{"formula": "CuFeIBr3", "sg": "P1", "xc": "r2SCAN+U+rVV10", "sizes of spin moments (with spin-orbit coupling, Fe) [μB]": 3.79}